When an inhibitor layer of octylphosphonic acid (bound by OctPO3H2 → PC8H18O3* + ½ H2) on bare TiN(100) (1.78 nm² cell) is calculated with rev-vdW-DF2//r2SCAN+rVV10 (remark: r2SCAN+rVV10 missed its lab check on layers' densities and losses; its electronic state is in doubt), the ΔE_rxn per added molecule, 0 → 0.6 nm⁻² is -3.21 eV.